DFT results

| Formula | Symmetry | experimental value | Theory | Result |
|---|---|---|---|---|
| O3 Ti1 Zn1 | Pnma, #62 | O3 Ti1 Zn1 (R-3): band gap 3.1 eV | HSE06 hybrid DFT | calculated smallest direct gap 3.787 eV |
| As5 B2 Ga3 | R3m, #160 | - | DFT (PBEsol) | formation energy -0.01 eV per atom |